Sr3Bi2O8 [R-3m, rhombohedral]
functional: DFT-r2SCAN
hole conductivity effective mass (directional harmonic mean): 0.931 m_e

Sr2HFBr2 [P-4m2, tetragonal]
functional: MVS
hole conductivity effective mass (directional harmonic mean): 1.446 m_e

PdPtCu2O4 [P2/m, monoclinic], -3% strain applied along the [001] axis
functional: WC
density of states within about 0.2 eV of the Fermi energy: 0.653 states/eV per atom

RuNi2AlC [P4/mmm, tetragonal]
functional: DFT-PBEsol
lowest zone-center optical phonon frequency (negative if imaginary): 114.1 1/cm

Pt4NiAl2Si3 [Amm2]
functional: DFT-r2SCAN
remark: doubtful: it includes the strain energy of another functional's geometry
enthalpy of formation: -0.48 eV atom⁻¹

Heusler Co2MnGa [Fm-3m, cubic], biaxial ε∥ = +2.4%, (001) plane
functional: PET-OMat-S (machine-learned potential)
average volume per atom: 11.8 Å³/atom

Co3AgPt2Sb6 [R-3, rhombohedral]
functional: r2SCAN+rVV10
density of states within about 0.4 eV of the Fermi energy: 0.539 states/eV per atom

Cu5Co2Ni5 [C2/m, monoclinic]
functional: DFT-r2SCAN
average volume per atom: 11.0 Å³/atom

Fe2Si [P-3m1]
functional: MS1
remark: doubtful
magnetization M: 0.67 Bohr magnetons per atom

MgZr3N [Pm-3m, cubic]
functional: DFT-PBEsol
average volume per atom: 18.0 Å³/atom

Pb7SnS6Se2 [C2/m, monoclinic], biaxial ε∥ = -1.5%, (100) plane
functional: DFT-r2SCAN
average volume per atom: 26.7 Å³/atom

SrAg3Ga2 [P6/mmm, hexagonal]
functional: DFT (LDA)
average volume per atom: 19.4 Å³/atom